DFT results

GaPd2Cu (Fm-3m, #225) by r²SCAN+rVV10 -> heat of formation -0.49 eV/atom